1. originally adsorbate-free Ge(100) with buckled dimer rows in p(2×2) order, with 6.3 I nm⁻² added by adsorption, reaction 1/2 I2(g) → I(surface), 1.28 nm² supercell: rev-vdW-DF2//r2SCAN+rVV10 (remark: r2SCAN+rVV10 missed its lab check on metals) mean reaction energy (from zero up to this coverage) -1.37 eV, mean reaction energy (from 4.7 per nm² up to this coverage) -1.20 eV